Computed values

rVV10 run on W2Mo2Se7S [Cm] (remark: without LO-TO splitting) finished: highest-frequency Γ mode without LO–TO splitting = 384 cm-1
PET-MAD-S 1.6 (machine-learned potential) run on ZnHg2CdTeS3 [Amm2], +2.25% [010]/[001] shear strain (remark: without LO-TO splitting) finished: highest-frequency Γ mode without LO–TO splitting = 286 cm-1
MACE-MPA-0 (machine-learned potential) run on ZrHfCGe [P-6m2] (remark: without LO-TO splitting) finished: highest-frequency Γ mode without LO–TO splitting = 485 cm-1
PET-OMAD-S (machine-learned potential) run on B3AlNSb3 [R3m] (remark: without LO-TO splitting) finished: highest-frequency Γ mode without LO–TO splitting = 797 cm-1
HISS run on CrW5 [P4/mmm] (remark: without LO-TO splitting) finished: highest-frequency Γ mode without LO–TO splitting = 350 cm-1
r2SCAN meta-GGA run on Zn2Ba2AsSbF2 [P4mm], [100] axis strained uniaxially by -0.5% (remark: without LO-TO splitting) finished: highest-frequency Γ mode without LO–TO splitting = 262 cm-1
MACE-MPA-0 (machine-learned potential) run on Zn2YSrSi2 [P-3m1] (remark: without LO-TO splitting) finished: highest-frequency Γ mode without LO–TO splitting = 296 cm-1
BEEF-vdW run on MoVW2 [Fm-3m], at the lattice parameters of Nb2VMo (remark: without LO-TO splitting) finished: highest-frequency Γ mode without LO–TO splitting = 255 cm-1
r2SCAN meta-GGA run on BeCdSSe [P3m1] (remark: without LO-TO splitting) finished: highest-frequency Γ mode without LO–TO splitting = 610 cm-1
SevenNet-l3i5 (machine-learned potential) run on SnNi4SiO8 [F-43m], under 8 GPa (remark: without LO-TO splitting) finished: highest-frequency Γ mode without LO–TO splitting = 816 cm-1
r2SCAN meta-GGA run on AgRb2CsF4 [Imm2] (remark: without LO-TO splitting) finished: highest-frequency Γ mode without LO–TO splitting = 324 cm-1
PET-MAD-S 1.6 (machine-learned potential) run on Rh5Ti [Cmmm], under 10 GPa (remark: without LO-TO splitting) finished: highest-frequency Γ mode without LO–TO splitting = 268 cm-1
r2SCAN meta-GGA run on Ru3Ti [Pm-3m] (remark: without LO-TO splitting) finished: highest-frequency Γ mode without LO–TO splitting = 237 cm-1
DFT (PBEsol) run on Li2ZnGeTe4 [I-4] (remark: without LO-TO splitting) finished: highest-frequency Γ mode without LO–TO splitting = 345 cm-1
r2SCAN meta-GGA run on Li3VS3Se [R3m] (remark: without LO-TO splitting) finished: highest-frequency Γ mode without LO–TO splitting = 524 cm-1
DFT (PBEsol) run on Sn2NbSr3O9 [P-3m1], at the lattice parameters of Ba3NbSn2O9 (remark: without LO-TO splitting) finished: highest-frequency Γ mode without LO–TO splitting = 694 cm-1